Calculated properties

Ba4CaO4 (I4/m) | r2SCAN (remark: the magnetic order is undecided) | magnetic moment: 0.09 μB per atom
Hf15Ti7WMoO48 (Cmm2) | r²SCANh (remark: the magnetic order is undecided) | magnetic moment: 0.03 μB per atom
U2GeSi5 (I4/mmm) | PBEsol | magnetic moment: 0.00 μB per atom
Hf3Ni2Si (Cmcm) | r2SCAN | magnetic moment: 0.00 μB per atom
Cu4TeS (C222_1) | r²SCAN+rVV10 | magnetic moment: 0.00 μB per atom
Na3La(O2)3 (P1) | r2SCAN | magnetic moment: 0.00 μB per atom
LiSb3O8 (Immm) | HSE06 | magnetic moment: 0.00 μB per atom
CaZnAsN3 (Cc) | HSE06 | magnetic moment: 0.00 μB per atom